When the Mössbauer signal from 119Sn nuclei in Sn₄Mg₆Ba (P-6m2) is calculated with r2SCAN meta-GGA, the mean isomer shift against CaSnO3 or SnO2 is 2.01 mm/s.
We ran r2SCAN meta-GGA on the 119Sn Mössbauer spectrum of Y6Rh2Sn (Immm) and found that its mean isomer shift against CaSnO3 or SnO2 is 1.77 mm/s.
When the 119Sn Mössbauer spectrum of La2MgPd3Sn4 (P-4m2) is calculated with r2SCAN meta-GGA, the mean isomer shift against CaSnO3 or SnO2 is 1.77 mm/s.
When the Mössbauer signal from 119Sn nuclei in Sn₃GaCu₄La₂ (P-4m2) is calculated with r2SCAN meta-GGA, the mean isomer shift against CaSnO3 or SnO2 is 1.75 mm/s.
When the Mössbauer signal from 119Sn nuclei in Sn₅In₆ (C2/m) is calculated with r2SCAN meta-GGA, the mean isomer shift against CaSnO3 or SnO2 is 2.58 mm/s.
When the 119Sn Mössbauer spectrum of Ca2Ir3PdSn4 (P-4m2) is calculated with r2SCAN meta-GGA, the mean isomer shift against CaSnO3 or SnO2 is 1.59 mm/s.
When the Mössbauer signal from 119Sn nuclei in Sn₂Rh₂Ba (P4/nmm) is calculated with r2SCAN meta-GGA, the mean isomer shift against CaSnO3 or SnO2 is 1.84 mm/s.
When the Mössbauer signal from 119Sn nuclei in Sn₄Ir₄Y₃ (Immm) is calculated with r2SCAN meta-GGA, the mean isomer shift against CaSnO3 or SnO2 is 1.60 mm/s.
When the Mössbauer signal from 119Sn nuclei in Sn₄AgRh₂ (R-3m) is calculated with r2SCAN meta-GGA, the mean isomer shift against CaSnO3 or SnO2 is 1.89 mm/s.
When the Mössbauer signal from 119Sn nuclei in BiSn₃In₁₂ (P4/mmm) is calculated with r2SCAN meta-GGA, the mean isomer shift against CaSnO3 or SnO2 is 2.78 mm/s.
When the Mössbauer signal from 119Sn nuclei in Sn₂NaCl₅ (Pnnm) is calculated with r²SCAN+rVV10, the mean isomer shift against CaSnO3 or SnO2 is 3.87 mm/s.
We ran r2SCAN meta-GGA on the Mössbauer signal from 119Sn nuclei in Sn₂Pd₃Ca (Pnma) and found that its mean isomer shift against CaSnO3 or SnO2 is 1.76 mm/s.
When the Mössbauer signal from 119Sn nuclei in Sn₈NiSr₂ (P4/mmm) is calculated with r2SCAN meta-GGA, the mean isomer shift against CaSnO3 or SnO2 is 2.51 mm/s.
We ran r2SCAN meta-GGA on the Mössbauer signal from 119Sn nuclei in Sn₄AuPd₃La₂ (P-4m2) and found that its mean isomer shift against CaSnO3 or SnO2 is 1.74 mm/s.
We ran r2SCAN meta-GGA on the Mössbauer signal from 119Sn nuclei in Sn₃CuSr₃ (C2/m) and found that its mean isomer shift against CaSnO3 or SnO2 is 1.97 mm/s.
When the Mössbauer signal from 119Sn nuclei in Sn₅RhLa (P4/mmm) is calculated with r2SCAN meta-GGA, the mean isomer shift against CaSnO3 or SnO2 is 2.29 mm/s.
When the Mössbauer signal from 119Sn nuclei in Sn₃AuSe₂ (I4/mmm) is calculated with r²SCAN+rVV10, the mean isomer shift against CaSnO3 or SnO2 is 3.07 mm/s.